Calculated properties

Q: What does a mean-field microkinetic model on optB88-vdW//rev-vdW-DF2 (worse than guessing on published processes) give for thermal ALD of Cu on Cu(111) from Cu(hfac)2, then CH3CH2I, then H2 (doses: 10 Pa for 2 s then 100 Pa for 10 s then 100 Pa for 10 s, with 5 s purges, hfac: hexafluoroacetylacetonate) (remark: this model missed its lab check; the precursor already loosens a ligand as it lands; the model has no sink for the precursor's carbon, so any that stays limits growth; no growth of Cu; that may be false, as this functional puts deposition too far uphill)?
A: The net number of Cu atoms deposited per unit area per cycle at 100 °C is 0.067 atoms/nm².